Simulation summary

We ran r²SCAN+rVV10 on the reaction N-H* + SiH(NMe2)3 → N-Si(NMe2)3* + H2 (SiH(NMe2)3 = tris(dimethylamino)silane) on amorphous Si3N4 with 4.3 NH2 and 4.3 NH per nm² (1.16 nm² cell) (remark: one patch of a glass that a learned potential made; the slab has a lower form) and found that its Bader charge of the reacting N atom at the transition state is -1.80 e and its Bader charge of the reacting Si atom at the transition state is 3.14 e.